First-principles data

1. Y₆Cu₆Te₂Se (space group P6̄2m, no. 189): LDA (remark: doubtful: it includes the strain energy of another functional's geometry) energy of mixing from Y2Cu2Te and Y2Cu2Se in the P-6m2 structure 7.268 meV/atom